Calculated properties

1. trigonal Nb2Re2S5Te3 [P3m1], -1% (0001) biaxial strain: r2SCAN+D3(BJ) εzz (z normal to the (0001) plane) 0.672 %
2. rhombohedral Ga3AlBSb5 [R3m], +1% (0001) biaxial strain: DFT-r2SCAN εzz (z normal to the (0001) plane) -0.430 %
3. CuInSe2 [R-3m], +1.5% biaxial strain in the (0001) plane: DFT-r2SCAN εzz (z normal to the (0001) plane) -1.274 %
4. trigonal NbGeC2 [P3m1], -2% (0001) biaxial strain: DFT-r2SCAN εzz (z normal to the (0001) plane) 1.158 %